DFT results

* gas-phase reaction SiMe3(NMe2) → SiMe2(NMe2) + Me: PBE0-D3(BJ) Si-L bond length in the reactant (L = leaving ligand, bound through C) 1.878 Å, sum of Wiberg-Mayer bond orders to the leaving ligand 0.84, reciprocal of the compliance constant of the bond that breaks 275 N/m, Σq_Bader over the atoms of the leaving ligand, reactant state -0.72 e, electronic dissociation energy to unrelaxed fragments 415 kJ/mol
* the gas-phase reaction SiMe2F2 → SiMeF2 + Me: PBE0-D3(BJ) Si-L bond length in the reactant (L = leaving ligand, bound through C) 1.844 Å, sum of Wiberg-Mayer bond orders to the leaving ligand 0.86, reciprocal of the compliance constant of the bond that breaks 315 N/m, Σq_Bader over the atoms of the leaving ligand, reactant state -0.69 e, electronic dissociation energy to unrelaxed fragments 446 kJ/mol